Simulation summary

oxidative addition IrCl(CO)₂(g) + H₂O(g) → IrH(OH)Cl(CO)₂(g) / ωB97M-V//ωB97X-D3(BJ) (remark: this method missed its lab check on transition metals' reaction enthalpies) / free enthalpy of reaction Δ_rG at 100 °C and 1 bar 13.7 kJ mol⁻¹